First-principles data

Calculations on oxygen-vacancy–sulfur complex near the interface of an amorphous SiO2 film on amorphous InGaZnO4 (1.6 Å into the amorphous SiO2 from interface 1) with HISS (remark: one site in one model; not checked against measurements) yield an E_bind of S (isolated-atom reference, positive = stable against loss of the atom), same charge +2 with and without the atom of 0.45 eV, an E_bind of S (isolated-atom reference, positive = stable against loss of the atom), same charge 0 with and without the atom of 5.07 eV, a binding energy of S relative to a free S atom (positive if bound), Fermi level at the VBM of amorphous InGaZnO4 of 0.45 eV, an energy required to remove the S atom to a free atom, with the Fermi level at midgap of amorphous InGaZnO4 of 1.04 eV and a detachment energy of sulfur as a free atom when the Fermi level lies at the conduction band edge of amorphous InGaZnO4 of 4.60 eV.